First-principles data

Within PBEsol+DMFT, GaAlRh<sub>2</sub>Y (Fmm2) is found to have a calculated band gap of 0.00 eV.

Within WC, AgLaMgP<sub>2</sub> (P3m1) (constrained to the MgLaAuP<sub>2</sub> lattice) is found to have a calculated band gap of 0.69 eV.

Within LDA, K<sub>6</sub>O<sub>2</sub>S (P-31m) is found to have a calculated band gap of 0.90 eV.

BaSeBr (Immm) (constrained to the BaSBr lattice) was studied in MS2, where its calculated band gap equals 2.09 eV.